formula; space group; method; result
Co₂H₆PaV; R3̄m; DFT-r2SCAN; "average Bader volume per Pa atom 18.0 Å³; average Bader volume per V atom 9.2 Å³; average Bader volume per Co atom 12.1 Å³; average Bader volume per H atom 4.5 Å³"
C14H15AlBCl4NO2; P-1; r2SCAN+rVV10; average Bader volume per Cl atom 35.5 Å³
Tl2YbP4O12; I-4; DFT-r2SCAN; "average Bader volume per Tl atom 27.4 Å³; average Bader volume per Yb atom 14.8 Å³; average Bader volume per P atom 3.0 Å³; average Bader volume per O atom 15.7 Å³"
CN₂O₂V₂; P3̄m1; DFT-r2SCAN; "average Bader volume per V atom 8.3 Å³; average Bader volume per C atom 6.1 Å³; average Bader volume per O atom 10.1 Å³; average Bader volume per N atom 14.1 Å³"
MoS₄Se₄W₃; P6̄m2; r2SCAN+rVV10; "average Bader volume per W atom 13.6 Å³; average Bader volume per Mo atom 12.7 Å³; average Bader volume per Se atom 23.1 Å³; average Bader volume per S atom 21.5 Å³"
La6Au2Zn; Immm; DFT-r2SCAN; "average Bader volume per La atom 30.3 Å³; average Bader volume per Au atom 31.9 Å³; average Bader volume per Zn atom 33.9 Å³"
AuCsS; Cmcm; r2SCAN+rVV10; "average Bader volume per Cs atom 35.7 Å³; average Bader volume per Au atom 31.1 Å³; average Bader volume per S atom 29.9 Å³"
Ag₇Ga₂MgSn₂; Cmmm; DFT-r2SCAN; "average Bader volume per Mg atom 6.2 Å³; average Bader volume per Ag atom 20.3 Å³; average Bader volume per Ga atom 17.7 Å³; average Bader volume per Sn atom 22.4 Å³"